## A15 trimolybdenum silicide
rVV10 results
density of states within about 0.4 eV of the Fermi level: 0.495 states/eV per atom

## MgLa14Bi (P4/mmm)
HSE results
density of states within about 0.4 eV of the Fermi level: 1.112 states/eV per atom

## Zr2B (R-3m), C substituting for B, 1 in 8
AM05 results
density of states within about 0.4 eV of the Fermi level: 0.706 states/eV per atom

## Sc2TiGa9 (P4/mmm), neutral vacant Ga site (Va_Ga) (site 2 of 4), 24-atom supercell
r²SCAN results
density of states within about 0.4 eV of the Fermi level: 0.354 states/eV per atom

## ZrTiF6 (R-3m), Nb atom occupying a Zr lattice site (Nb_Zr), on 1 of 4 sublattice sites
r²SCAN results
remark: doubtful: the cell isn't fully relaxed
density of states within about 0.4 eV of the Fermi level: 0.385 states/eV per atom
spin polarisation near the Fermi level: 4.58 %
net spin moment of the cell: 2.114 μB
largest spin moment on one atom: 1.387 μB

## V2Ni13 (P-1), neutral vacant vanadium site (Va_V), 30-atom supercell
r²SCAN results
remark: doubtful
density of states within about 0.4 eV of the Fermi level: 1.095 states/eV per atom
spin polarisation near the Fermi level: -49.85 %
net spin moment of the cell: 11.21 μB
largest spin moment on one atom: 0.784 μB

## GaAl3N2As2 (P3m1), neutral vacant As site (Va_As) (next to 4 Al), 32-atom supercell
r²SCAN results
density of states within about 0.4 eV of the Fermi level: 0.112 states/eV per atom

## HfZrNi4 (F-43m), neutral vacant Ni site (Va_Ni), 24-atom supercell
r2SCAN+rVV10 results
density of states within about 0.4 eV of the Fermi level: 0.842 states/eV per atom

## VHf4TaC6 (P1), neutral vacant Hf site (Va_Hf) (site 4 of 4), 36-atom supercell
HISS results
density of states within about 0.4 eV of the Fermi level: 0.148 states/eV per atom

## V5Ga2Si (I4/mcm), Al substituting for Ga, 25% Al
r²SCAN results
density of states within about 0.4 eV of the Fermi level: 0.560 states/eV per atom

## HfAg3S4 (P-43m), neutral vacant S site (Va_S), 32-atom supercell
AM05 results
density of states within about 0.4 eV of the Fermi level: 0.505 states/eV per atom

## D019 WIr3 (P63/mmc), Ag atom occupying an Ir lattice site (Ag_Ir), on 1 of 18 sublattice sites
HSE12s results
density of states within about 0.4 eV of the Fermi level: 0.466 states/eV per atom

## Ti3Pd5 (P4/mmm), Cd atom occupying a Ti lattice site (Cd_Ti) (next to 9 Pd and 5 Ti), 8.33% Cd-doped
HISS results
density of states within about 0.4 eV of the Fermi level: 0.402 states/eV per atom

## La2MnRh3Sb4 (C222), Ag atom occupying a Rh lattice site (Ag_Rh) (5-fold site), on 1 of 9 sublattice sites
GGA-PBEsol results
density of states within about 0.4 eV of the Fermi level: 0.561 states/eV per atom
spin polarisation near the Fermi level: -7.37 %
net spin moment of the cell: 10.75 μB
largest spin moment on one atom: 3.437 μB

## Ni2In3 (P-3m1), Ir atom occupying an In lattice site (Ir_In) (6-fold site), on 1 of 18 sublattice sites
optB88-vdW results
density of states within about 0.4 eV of the Fermi level: 0.492 states/eV per atom

## Y5ScSiSe3S2 (Cm)
DFT-LDA results
density of states within about 0.4 eV of the Fermi level: 0.401 states/eV per atom